First-principles data

Task: estimate the HSE06 result for a neutral Sr vacancy (9-fold site) in Sr₂Ir₂InSi (P4mm) (24-atom supercell, referenced to the pure elements) (remark: doubtful: it includes the strain energy of another functional's geometry).
Answer: E_f 1.48 eV

Task: estimate the PBEsol result for a neutral Sr vacancy (site 1 of 5) in ordered Sr₁.₂₅Ca₀.₇₅Si (Pm) (24-atom supercell, referenced to the pure elements) (remark: doubtful).
Answer: E_f 2.93 eV

Q: What does optB86b-vdW give for neutral antisite Ta on the Sc sublattice in ScTaFe₄ (F4̄3m) (24-atom supercell, referenced to the pure elements) (remark: doubtful: it includes the strain energy of another functional's geometry)?
A: The E_f is 0.34 eV.

Task: estimate the OFR2 result for a neutral Ti vacancy (site 4 of 5) in Ti₅NbC₂N₄ (P3m1) (48-atom supercell, referenced to the pure elements) (remark: doubtful: it includes the strain energy of another functional's geometry).
Answer: E_f 3.64 eV

Task: estimate the r2SCAN result for neutral antisite Ti on the Te sublattice in TiSbTe (C2/m) (30-atom supercell, referenced to the pure elements).
Answer: E_f 2.66 eV

Q: What does LDA give for neutral antisite Al on the Hf sublattice in HfTaAl₄ (F4̄3m) (48-atom supercell, referenced to the pure elements) (remark: doubtful: it includes the strain energy of another functional's geometry)?
A: The E_f is 1.74 eV.

Q: What does PBEsol give for a neutral In vacancy (site 3 of 5) in a sheet of In₅GaTeSe₅ (36-atom supercell, referenced to the pure elements)?
A: The E_f is 2.23 eV.

Q: What does r2SCAN give for neutral antisite Ru on the Fe sublattice (site 1 of 3) in Sr₄RuFe₃O₁₂ (P4/mmm) (40-atom supercell, referenced to the pure elements) (remark: doubtful)?
A: The E_f is 0.81 eV.

Q: What does PBEsol give for a neutral Pt vacancy in pyrite PtP₂ (supercell of 24 atoms, under phosphorus-rich conditions)?
A: The E_f is 3.94 eV.

Q: What does PBEsol give for the neutral Na self-interstitial in KNaAu₂Se₂ (Amm2) (24-atom supercell, referenced to the pure elements)?
A: The E_f is 0.58 eV.

Q: What does PBEsol give for a neutral Mg vacancy (site 2 of 2) in Mg2Cd4ZnSe7 (R3m) (42-atom cell, from the pure elements) (remark: doubtful)?
A: The E_f is 4.89 eV.

Task: estimate the r²SCAN+SOC result for a neutral In vacancy (4-fold site) in In₂CuAu₃Sn₃ (P3m1) (36-atom supercell, referenced to the pure elements) (remark: doubtful: it includes the strain energy of another functional's geometry).
Answer: E_f 0.82 eV

Task: estimate the r2SCAN result for a neutral Y vacancy (site 2 of 2) in Y₃VPd₁₂ (P4/mmm) (32-atom supercell, referenced to the pure elements).
Answer: E_f 5.26 eV

Q: What does PET-OMAD-S (machine-learned potential) give for neutral antisite C on the N sublattice (site 2 of 4) in Hf₃Zr₂CN₄ (R3m) (30-atom supercell, referenced to the pure elements)?
A: The E_f is 1.82 eV.

Q: What does MACE-MPA-0 (machine-learned potential) give for neutral antisite Mn on the vanadium sublattice (8-fold site) in V₃WMn₄ (Pmmm) (32-atom supercell, referenced to the pure elements)?
A: The E_f is 0.70 eV.

Task: estimate the r²SCAN+D3(BJ)+SOC result for a neutral Y vacancy (next to 2 As, 1 Bi and 3 Sb) in Y6As2Sb3Bi (P-1) (36-atom cell, from the pure elements) (remark: doubtful: it includes the strain energy of another functional's geometry).
Answer: E_f 5.44 eV

Q: What does r2SCAN give for neutral antisite In on the Pd sublattice in Zr₂PtPdCu₂In₂ (P4̄m2) (32-atom supercell, referenced to the pure elements)?
A: The E_f is 1.98 eV.

Q: What does MACE-MPA-0+D3(BJ) (machine-learned potential) give for a neutral Br vacancy in PdSe₆Br₂ (P1̄) (27-atom supercell, referenced to the pure elements)?
A: The E_f is 2.00 eV.

Q: What does HSE06 give for a neutral La vacancy in LaYCu₂O₂Te₂ (P4mm) (32-atom supercell, referenced to the pure elements) (remark: doubtful: it includes the strain energy of another functional's geometry)?
A: The E_f is 8.01 eV.

Task: estimate the HSE06 result for a neutral Cs vacancy in Cs₂SrCdCl₆ (Fm3̄m) (30-atom supercell, referenced to the pure elements) (remark: doubtful: it includes the strain energy of another functional's geometry).
Answer: E_f 6.35 eV

Q: What does LDA give for a neutral La vacancy in LaInOSe2 (Aem2) (30-atom cell, from the pure elements) (remark: doubtful: it includes the strain energy of another functional's geometry)?
A: The E_f is 11.00 eV.

Q: What does GAM give for neutral antisite Si on the Ge sublattice (site 1 of 7) in ordered Sn₀.₁₈₇₅Ge₀.₄₃₇₅Si₀.₃₇₅ (Cm) (48-atom supercell, referenced to the pure elements) (remark: doubtful: it includes the strain energy of another functional's geometry)?
A: The E_f is 0.04 eV.

Q: What does r2SCAN give for a neutral Ti vacancy (site 2 of 2) in Ti₂SnPtS₈ (P3m1) (36-atom supercell, referenced to the pure elements) (remark: doubtful: it includes the strain energy of another functional's geometry)?
A: The E_f is 5.95 eV.

Q: What does GAM give for a neutral Nb vacancy in Nb₂Mo₃ (R3̄m) (supercell of 35 atoms, under niobium-rich conditions) (remark: doubtful: it includes the strain energy of another functional's geometry)?
A: The E_f is 5.90 eV.